LiN3 in No. 166 by rMS-RPBEl → cell volume per atom 12.1 Å^3/atom
Pb3ZnSe4 in No. 166 by PET-OMAD-S (machine-learned potential) → minimum optical phonon frequency ω_min at the Γ point (imaginary modes negative) 33.02 cm-1
GeS2 in I-42d by GLLB-SC → me* 0.96 mₑ
As4Se5 in No. 11 by HSE06+D3 → cell volume per atom 29.1 Å^3/atom
PbCdSe2 in No. 156 by r2SCAN → directionally averaged hole effective mass (harmonic mean) 1.059 mₑ
cubic CoO in No. 225 by PBEsol+DMFT (remark: not the ground state) → highest long-lived on-site d-electron moment in the paramagnetic (PM) phase 2.859 Bohr magnetons, largest instantaneous d-shell magnetic moment 2.883 Bohr magnetons
Zr3VGa2C2 in No. 164 by PBEsol → enthalpy of formation -0.68 eV atom⁻¹
CdHgZn6Te8 in No. 8, +3% strain applied along the [010] axis by PBEsol → cell volume per atom 29.8 Å^3/atom
Ag2CuAsTe4 in No. 82 by PET-MAD-S 1.6 (machine-learned potential) → C44 17.90 GPa, VRH Poisson's ratio 0.371, longitudinal wave velocity of the polycrystalline aggregate 3.212 km/s, vt (polycrystal) 1.456 km/s, θD from the mean sound velocity 157.6 K
Cr2Ru3Rh3Hg4 in Pmmm, on the lattice of Cr2Ru3Rh3Zn4 by PBEsol (remark: doubtful) → total magnetic moment per atom 0.21 μB per atom
V2GaS4 in No. 141, +2% strain applied along the [110] axis by r2SCAN → cell volume per atom 18.4 Å^3/atom
InCrFBrCl in Pmm2, spins alternating (001) planes by PBEsol → near-Fermi-level density of states (DOS, window half-width ≈ 0.2 eV) 0.297 states/eV per atom, spin polarisation near the Fermi level -8.65 %, maximum spin magnetic moment on a single atom 3.410 Bohr magnetons, energy difference ΔE relative to the ferromagnetically initialised solution 104.3 meV per Cr atom
C7H8O2S in No. 2 by rVV10 (remark: doubtful) → directionally averaged hole effective mass (harmonic mean) 4.480 mₑ
Zr3Sb in I-4 by BEEF-vdW → near-Fermi-level density of states (DOS, window half-width ≈ 0.4 eV) 0.904 states/eV per atom
RuPdAs in No. 216 by PBEsol → C44 62.31 GPa, VRH Poisson's ratio 0.329, longitudinal wave velocity of the polycrystalline aggregate 5.512 km/s, vt (polycrystal) 2.782 km/s, θD from the mean sound velocity 372.1 K
Sc4PTeSeS in No. 10 by HSE06 → theoretical band gap 0.00 eV